Q: What does r2SCAN give for Sc10Sn4N3 (I4/mmm, tetragonal)?
A: The volume per atom is 18.8 Å3/atom.

Task: estimate the r2SCAN+U result for Mn2(PO4)Cl (Pna21).
Answer: band gap pressure coefficient 11.7 meV/GPa, calculated band gap volume deformation potential -0.91 eV, calculated derivative of the smallest direct gap with respect to ln V -1.01 eV, volume dependence of the magnetic moment, ∂ln m/∂ln V 0.07 and bulk modulus (K) 77.5 GPa

Q: What does r2SCAN give for PtAu2Zn3 (P4/mmm, tetragonal)?
A: The ε″ (interband, 0.5 eV) is 105, the ε″ (interband, 0.75 eV) is 46, the ε″ (interband, 1 eV) is 22, the ε″ (interband, 1.25 eV) is 16, the ε″ (interband, 1.5 eV) is 8.3 and the ε″ (interband, 2 eV) is 5.7.

Task: estimate the r2SCAN+U result for Li2MnCl4 (Imma, orthorhombic).
Answer: E_hull 0.0 meV/atom and D_calc 2.43 g/cm^3